Computed values

[PBEsol] single Co adatom at a close-packed step on vicinal V(110) (remark: the same calculation in r2SCAN+rVV10 missed its lab check on metal adatoms; functionals disagree on its spin; one such structure, met by chance): adsorption energy from the free atom, once it has entered or rearranged the surface = -6.359 eV
[one-shot HSE06 on r²SCAN+rVV10 orbitals and geometries] free-standing (011) slab of nonpolar orthorhombic (Pbcn) ZrO2 with 8 cation layers, orientation given in the axes of a 5.0 × 5.6 × 5.2 Å cell, both faces clean (remark: not checked against measurements; the Pbcn crystal isn't quite a minimum; it may have no barrier to the lower form; only metastable; the k-mesh can miss a band edge): mean electron affinity of the two faces = 1.36 eV